NiMgY3 (#11)
functional: DFT-r2SCAN
ΔHf: -0.14 eV atom⁻¹

Ba2AuZn (P4/mmm)
functional: DFT-r2SCAN
ΔHf: -0.45 eV atom⁻¹

LaMnPN (P4/nmm)
functional: DFT-r2SCAN
ΔHf: -1.24 eV atom⁻¹

WFrF6 (#15)
functional: r²SCAN+U
ΔHf: -2.94 eV atom⁻¹

KHgO3C3N3 (#62)
functional: DFT-r2SCAN
ΔHf: -0.63 eV atom⁻¹

Li3MnPdO6 (C2)
functional: DFT-r2SCAN
ΔHf: -1.58 eV atom⁻¹

InMo4Ti5 (#123)
functional: DFT-r2SCAN
ΔHf: -0.11 eV atom⁻¹

Cu2La2Si (#65)
functional: DFT-r2SCAN
ΔHf: -0.37 eV atom⁻¹

Ga2Zn6Cu (#71)
functional: DFT-r2SCAN
ΔHf: 0.05 eV atom⁻¹

La5Te5S2 (C2/m)
functional: r²SCAN+rVV10
ΔHf: -2.04 eV atom⁻¹

SrIrIn (C2/m)
functional: DFT-r2SCAN
ΔHf: -0.49 eV atom⁻¹

MgCaSr4 (#15)
functional: DFT-r2SCAN
ΔHf: 0.04 eV atom⁻¹

Rb2LiCoBr6 (P-3m1)
functional: r²SCAN+U+rVV10
ΔHf: -1.31 eV atom⁻¹

C10H6O2N2F6 (P-1)
functional: r²SCAN+rVV10
ΔHf: -0.74 eV atom⁻¹

Ca5In3 (I4/mcm)
functional: DFT-r2SCAN
ΔHf: -0.47 eV atom⁻¹

Al5Ni6Mg (#71)
functional: DFT-r2SCAN
ΔHf: -0.59 eV atom⁻¹

MgRh3Al2 (P4/mmm)
functional: DFT-r2SCAN
ΔHf: -1.00 eV atom⁻¹

Pu2RbSbS8 (#8)
functional: r²SCAN+rVV10
ΔHf: -1.24 eV atom⁻¹

theta-dinickel silicide (#194)
functional: DFT-r2SCAN
ΔHf: -0.48 eV atom⁻¹
experiment: Ni2Si (Pnma): formation enthalpy = -33.6 kcal/mol (298 K)

ScCoIn (Pnma)
functional: DFT-r2SCAN
ΔHf: -0.27 eV atom⁻¹

IrMnO4 (#30)
functional: r²SCAN+U
ΔHf: -1.38 eV atom⁻¹

In3Zr2 (#83)
functional: DFT-r2SCAN
ΔHf: -0.42 eV atom⁻¹

Al8ScLa3 (#160)
functional: DFT-r2SCAN
ΔHf: -0.50 eV atom⁻¹

Na2Mn3Cl8 (C2/m)
functional: r²SCAN+U
ΔHf: -1.77 eV atom⁻¹

Ga5AuRh6 (#65)
functional: DFT-r2SCAN
ΔHf: -0.59 eV atom⁻¹

BaHg2F8 (C2)
functional: DFT-r2SCAN
ΔHf: -2.08 eV atom⁻¹

Mg2Pt2Sn (Immm)
functional: DFT-r2SCAN
ΔHf: -0.69 eV atom⁻¹

tungsten bronze Nb4ZrBa3O15 (#100)
functional: DFT-r2SCAN
ΔHf: -3.20 eV atom⁻¹

Pt2Y3La (#26)
functional: DFT-r2SCAN
ΔHf: -0.97 eV atom⁻¹

Sn2Ir3Sr (#191)
functional: DFT-r2SCAN
ΔHf: -0.35 eV atom⁻¹

MgPdSn2 (Cmcm)
functional: DFT-r2SCAN
ΔHf: -0.32 eV atom⁻¹

CoFeY2Ge2C (#8)
functional: DFT-r2SCAN
ΔHf: -0.60 eV atom⁻¹